Mg4CdO5 [Immm], (010) surface, 8.8 Å film by GGA-PBEsol (remark: doubtful: it includes the strain energy of another functional's geometry) -> surface energy γ 0.86 J/m2
ordered PtGe<sub>0.5</sub>Si<sub>0.5</sub> [Pmma, #51], (100) surface plane, 7.5 Å thick by GGA-PBE -> surface energy γ 0.62 J/m2
InGa2Al2As5 [R3m], (11-20) surface, 6.2 Å film by PET-MAD-S 1.6+D3(BJ) (machine-learned potential) -> surface energy γ 0.88 J/m2
NiCu2 [Immm], (010) surface, 5.4 Å film by MEAM (force field) -> surface energy γ 1.51 J/m2
Sc2CN [P4/mmm], (110) surface, 9.2 Å film by PET-MAD-S 1.6 (machine-learned potential) -> surface energy γ 1.44 J/m2
LuNbO4 [I41/amd], (110) surface, 5.0 Å film by PET-OMAD-S (machine-learned potential) -> surface energy γ 0.45 J/m2
ordered Cs<sub>3</sub>OI<sub>0.5</sub>Cl<sub>0.5</sub> [P-6m2, #187], (11-20) surface plane, 12.2 Å thick by GGA-PBE -> surface energy γ 0.07 J/m2
cubic BP, (110) surface plane, 9.6 Å thick by WC (remark: doubtful: it includes the strain energy of another functional's geometry) -> surface energy γ 2.19 J/m2
SnCuAg<sub>2</sub> [P2<sub>1</sub>/m, #11], (010) surface plane, 9.1 Å thick by PET-MAD-S 1.6 (machine-learned potential) -> surface energy γ 0.81 J/m2
GeSiN2O [Cm], (010) surface, 7.5 Å film by GGA-PBE -> surface energy γ 1.80 J/m2
ordered Mg<sub>0.5</sub>Zn<sub>0.5</sub>O [Pmn2<sub>1</sub>, #31], (100) surface plane, 9.9 Å thick by PBE+D3 (remark: doubtful: it includes the strain energy of another functional's geometry) -> surface energy γ 1.43 J/m2
Co<sub>2</sub>BaAs<sub>2</sub> [I4/mmm, #139], (101) surface plane, 3.7 Å thick by r2SCAN+rVV10 (remark: doubtful: it includes the strain energy of another functional's geometry) -> surface energy γ 1.13 J/m2